DFT results

crystal  symmetry  functional  DOS near EF (about ±0.4 eV) [states/eV per atom]
SrCa2Zn2  P4/mbm  PBEsol  0.801